Simulation summary

1. intermetallic LaSc2Zr [P4/mmm]: DFT (r2SCAN) ρλ along the worst axis 46.9 ×10⁻¹⁶ Ω m²
2. intermetallic Mn4Fe3Al [Immm]: DFT (r2SCAN) modulus of rigidity 70.6 GPa, modulus of elasticity in tension 175 GPa, negative ratio of transverse to axial strain 0.24, theoretical density 6.75 g/cm³, K 111 GPa, elastic anisotropy (universal index) 2.9
3. ZnTiF6·6H2O [R-3]: r²SCAN+rVV10 in-plane (ab) hole effective mass 8.0 m_0, mh* along c 14 m_0
4. intermetallic Nb5CrMn4 [P4/mmm]: DFT (r2SCAN) slope of ln(magnetic moment) vs. ln(volume) 8.67, K 217 GPa
5. intermetallic V2PdPt [P4/mmm]: DFT (r2SCAN) V 3d electron count per atom (filled states) 3.8, normalized first moment of the occupied V 3d projected density of states about EF -1.75 eV, Pd 4d electron count per atom (filled states) 9.2, normalized first moment of the occupied Pd 4d projected density of states about EF -3.99 eV, Pt 5d electron count per atom (filled states) 8.9, normalized first moment of the occupied Pt 5d projected density of states about EF -4.19 eV
6. yttrium manganese carbide YMnC2 [P63/mmc]: DFT (r2SCAN) Y-site Vzz -1.11 ×10²¹ V/m², EFG asymmetry (Y) 0.00, Mn-site Vzz -1.45 ×10²¹ V/m², EFG asymmetry (Mn) 0.00, absolute value of eQV_zz/h at the manganese nucleus 11.6 MHz, maximum manganese nuclear quadrupole resonance (NQR) frequency 3.47 MHz
7. intermetallic FePd2 [Immm]: DFT (r2SCAN) real part of the relative permittivity at 633 nm -5.4, imaginary part of the relative permittivity at 633 nm 32
8. TaMnRu2 [P4/mmm]: DFT (r2SCAN) magnetization M 1.00 Bohr magnetons per atom